Computed values

## SrGeSe2 (P21/c)
DFT-r2SCAN results
incompressibility: 18 GPa